PET-OMAD-S (machine-learned potential) gives Ba2Ca6Zn3Ag [I4mm] a transverse speed of sound in a polycrystal of 1.993 km/s and an elastic Debye temperature of 207.7 K.